Computed values

HSE gives InPt₃ in P6₃/mmc, no. 194 a near-Fermi-level density of states (DOS, window half-width ≈ 0.4 eV) of 0.570 states/eV per atom.
optB88-vdW predicts that a neutral Sn vacancy in La3IrNi2Sn3 in P31m (27-atom cell) has a near-Fermi-level density of states (DOS, window half-width ≈ 0.4 eV) of 0.597 states/eV per atom.
r²SCAN gives an Ir substitutional on Co (IrCo) (site 4 of 4) in Pt₈Co₇Fe in C2/m, no. 12 (1/21 substitution) a near-Fermi-level density of states (DOS, window half-width ≈ 0.4 eV) of 0.735 states/eV per atom, a spin polarization P close to the Fermi level of -51.11 %, a net spin magnetic moment per cell of 60.52 μB and a maximum atom-resolved spin moment of 3.382 μB.
SOGGA gives V15Co in Cmmm a near-Fermi-level density of states (DOS, window half-width ≈ 0.4 eV) of 1.460 states/eV per atom.
TPSS gives Mn₂WReTa₄ in Pmm2, no. 25 a near-Fermi-level density of states (DOS, window half-width ≈ 0.4 eV) of 0.480 states/eV per atom.
vdW-DF3-opt2 predicts that a neutral Bi vacancy (VBi) in Bi₂AsSe in R3̄m, no. 166 (28 atoms/cell) has a near-Fermi-level density of states (DOS, window half-width ≈ 0.4 eV) of 0.432 states/eV per atom.
r2SCAN+rVV10 gives a vanadium substitutional on Ta (site 2 of 2) in Ta₂ZrHfSe₈ in Cm, no. 8 (1/4 substitution) (remark: doubtful) a near-Fermi-level density of states (DOS, window half-width ≈ 0.4 eV) of 0.322 states/eV per atom, a spin polarization P close to the Fermi level of 25.05 %, a net spin magnetic moment per cell of 2.218 μB and a maximum atom-resolved spin moment of 1.946 μB.
HSE predicts that a P substitutional on C (PC) (site 3 of 3) in Nb₅TaC₆ in P3̄m1, no. 164 (1/24 substitution) has a near-Fermi-level density of states (DOS, window half-width ≈ 0.4 eV) of 0.270 states/eV per atom.
r²SCAN predicts that a Sb substitutional on Ge (SbGe) (4-fold site) in IrBaGe₃ in I4mm, no. 107 (1/15 substitution) has a near-Fermi-level density of states (DOS, window half-width ≈ 0.4 eV) of 0.351 states/eV per atom.
HSE03+SOC gives a neutral Ti vacancy (VTi) in Ti₂WTa₃C₆ in P1̄, no. 2 (24 atoms/cell) a near-Fermi-level density of states (DOS, window half-width ≈ 0.4 eV) of 0.234 states/eV per atom.
r²SCAN predicts that a Cu substitutional on Ag (CuAg) in AgPtRh in P4/nmm, no. 129 (Cu doping level: 25%) has a near-Fermi-level density of states (DOS, window half-width ≈ 0.4 eV) of 0.894 states/eV per atom.
r2SCAN+SOC gives GaAgMg₂Ba in I4mm, no. 107 a near-Fermi-level density of states (DOS, window half-width ≈ 0.4 eV) of 0.600 states/eV per atom.